Computed values

m-hafnia, Ti_{Hf}-F_{O} associate, charge 0, spin 1/2, on the O site with 3 Hf at a mean 2.08 Å, about C1 symmetry, nucleus: Hf with 7 O at 2.05 to 2.26 Å, 3.57 Å from the atom with the most spin
functional: HSE06
Voronoi spin population of the atom: 0.001 electrons
d-projected spin magnetization within the atom's PAW sphere: 0.001 electrons